First-principles data

1. tetragonal P42/nmc Hf$_{0.5}$Zr$_{0.5}$O$_2$ with Ni substituting 6.25% of the cation sites and charge-compensating vacancies on 3.12% of the O sites, stress-free, one quasi-random Hf15Zr15Ni2O62 cell: r2SCAN+rVV10 (remark: the tetragonal cell is distorted, and is tetragonal only on average) crystallographic density 8.108 g cm⁻³, effective IR-active phonon frequency 226 cm^-1
2. phosphosilicate glass with one P to eight Si (modelled as Si32P4O74), reaction P-O + H2O → P-OH + H-O of one molecule with one P-O bond, at one 1.59 Å bond picked as typical, with the attacked P bonded to 4 O, and the leaving O to 2 P at an angle of 133° to the bond: PBE0-D3(BJ) on r2SCAN+rVV10 geometries (remark: barely checked against measurements; the glass is a bond-switching model; probably about 0.2 eV too low, to judge by coupled cluster on molecules; the highest of 2 saddles; the H passes by way of another atom; a higher saddle may lie on the way) TS energy (relative to the isolated molecule and bare glass) 1.64 eV, reaction barrier measured from the molecule's most stable state beside the bond 2.11 eV
3. Rh/Rh(111), single adatom at a B-type step with alternating Rh and Zn edge atoms: RPBE (remark: the same calculation in r2SCAN+rVV10 missed its lab check on metal adatoms; the adatom is metastable, as it's lower once it enters or rearranges the surface; the added element's arrangement is assumed) E$_{ad}$ at the lower side of the step edge (isolated-atom reference, negative = stable) -4.330 eV
4. a-Al$_2$O$_3$ (7.2 OH/nm²), reaction C3H9OSi* + H2O → C3H10OSi + OH* at a full inhibitor layer of (dimethylamino)trimethylsilane (bound by SiMe3(NMe2) + H* → SiC3H9* + C2H7N; 2.7 per nm²), 1.11 nm² cell: r2SCAN+rVV10 (remark: one patch of a glass that a learned potential made; other bonds change too; the slab has a lower form) length of the new O-Al bond in the product 1.72 Å
5. β-silicon carbide, C monovacancy ($\mathrm{V_{C}}$), in its lowest form at each charge: DD-r2SCAN (remark: not checked against measurements) transition level ε(+1/+2) measured from the VBM 1.82 eV, pressure coefficient of the (+2/+1) transition level relative to the valence band maximum -5 meV/GPa, pressure derivative of the (+2/+1) level depth below the conduction-band minimum 3 meV/GPa
6. amorphous Ga-Zn mixed oxide with a molar Ga-to-Zn ratio of 5:1, H atom (neighbours Ga at 1.68 Å (which has 4 O), Zn at 1.82 Å (4 O); nearest O at 2.50 and 2.60 Å) at an O vacancy holding one H (charge 0; as H on metal; the missing O was bonded to 2 Ga and 1 Zn; nearest metals Ga at 1.9 Å, Ga at 2.0 Å, Zn at 2.3 Å, Ga at 3.2 Å and Ga at 3.3 Å): LAK on r2SCAN geometries (remark: a learned potential made the glass; it may ionize in a larger cell; this form is never the stable one in HSE06) local s spin magnetization inside the PAW sphere 0.020 electrons
7. tantalum in Im$\bar{3}$m, no. 229, exchange of a solute Hf atom with a neighboring Ta vacancy, 2.86 Å jump with fractional vector 0.5, 0.5, 0.5: r²SCAN (remark: not checked against measurements) saddle-point energy relative to the initial state 0.59 eV
8. ruthenium aluminide in Pm$\bar{3}$m, no. 221, under a constant hydrostatic tension of 2 GPa, in tension along [100], other stresses relaxed, stress and strain counted from the hydrostatic state: r²SCAN volume change at 1% tensile strain 0.4 %, volume change at 2.5% tensile strain 0.9 %, volume change at 5% tensile strain 1.9 %, volume change at 7.5% tensile strain 3.0 %, volume change at 10% tensile strain 4.0 %, volume change at 12.5% tensile strain 5.1 %
9. gas-phase abstraction pathway from IrF$_6$ + CH$_3$ to IrF$_5$ + CH$_3$F: CCSD(T)//ωB97X-D3(BJ) (remark: the same calculation in ωB97M-V missed its lab check on transition metals' reaction enthalpies; a ground state's spin is unsure; strong spin-orbit coupling is left out) reaction enthalpy ΔH$_r$ (298 K) -141.7 kJ mol⁻¹
10. Hf$_{0.5}$Zr$_{0.5}$O$_2$:Ge (Pca2₁, Ge on 6.25% of cation sites), clamped to the polar phase's (001) plane at -1% biaxial strain, in its own lowest orientation, one quasi-random Hf15Zr15Ge2O64 cell: r2SCAN+rVV10 effective CN of Ge 5.7, d$_{mean}$(Ge), bond length 1.924 Å, effective CN of Hf 6.6, d$_{mean}$(Hf), bond length 2.116 Å, effective CN of Zr 6.6, d$_{mean}$(Zr), bond length 2.133 Å
11. IGZO in P2/m, no. 10, substitutional Si impurity at the Ga site ($\mathrm{Si_{Ga}}$), Ga and Zn ordered in rows, charge +1, Cs symmetry, local vibrational mode: the 4th highest of 4: r²SCAN (remark: its lab check passed, but had no case like this) harmonic wavenumber 784 cm^-1, harmonic wavenumber for ²⁸Si → ³⁰Si isotopic substitution at the Si atom of the defect 778 cm^-1
12. intermediate IM2 in the attack of HF on GeCl$_3$-OGeH$_3$ (a molecular model of GeO$_2$) leading to Ge–O cleavage in water, 3 further explicit waters, etchant at 1 mol/L, associative path; at this point: adduct: B3LYP-D4/C-PCM Ge–O(leaving group) distance 1.967 Å, length of the new Ge-F bond 1.830 Å, entering group–reaction centre–leaving group bond angle 84 deg
13. pristine (100) surface of TiN, reaction RuCp2 → C10H9Ru* + H* (by C-H scission, on the surface's metal atoms; RuCp2 = bis(cyclopentadienyl)ruthenium) at a full inhibitor layer of butanethiol (bound by BuSH → C4H9S* + ½ H2; 5.6 per nm²), 1.78 nm² cell, gas at 10 Pa: transition-state theory on rev-vdW-DF2//r2SCAN+rVV10 (remark: not checked against measurements; from a constrained structure, not a true saddle; the inhibitors move aside, over an unknown barrier; the reference layer relaxed to a lower form; with estimated vibrations) Arrhenius activation energy E$_a$ with the adsorbed state as initial state, T = 250 °C 5.91 eV, log10 of the forward rate constant from the adsorbed state (s⁻¹) at 250 °C -44.2, log10 of the reactive sticking probability at 250 °C -57.8
14. beta-silicon nitride, nitrogen–silicon divacancy ($\mathrm{V_{N}}$–$\mathrm{V_{Si}}$), on the N site with 3 Si neighbours at a mean 1.74 Å, net spin 0 μB at charge -1 and 1 μB at charge -2, in a metastable form at charge -2: DD-r2SCAN (remark: one charge is never the lowest (negative U)) transition level ε(-2/-1) measured from the VBM 2.91 eV, transition level ε(-2/-1) measured down from the CBM 4.04 eV
15. amorphous mixed oxide of indium, gallium and zinc in the atomic proportions 10:1:1, In atom (with a share of the trapped electrons; neighbours O at 2.16, 2.23, 2.33 and 2.64 Å; nearest metal In at 3.03 Å; 3.27 Å from the defect) at an O vacancy holding one H (charge -1; as H on metal; the missing O was bonded to 2 In and 1 Ga; nearest metals Ga at 2.0 Å, In at 2.7 Å, In at 3.0 Å, In at 3.1 Å and In at 3.4 Å): r²SCAN (remark: such values missed their lab check, which had only other elements; a learned potential made the glass; it may ionize in a larger cell; metals trap two of the electrons, and in HSE06 such forms are almost never as stable as charge +1; includes a lasting rearrangement of the glass) ¹¹⁵In quadrupole coupling C_Q (eQV_zz/h) -186 MHz, quadrupolar asymmetry parameter η$_Q$ 0.35
16. gas-phase reaction ZnH(tBu) → Zn + isobutane: ωB97M(2)//PBE0-D3(BJ) (remark: not checked against measurements) ΔrH(298 K) -55.7 kJ mol⁻¹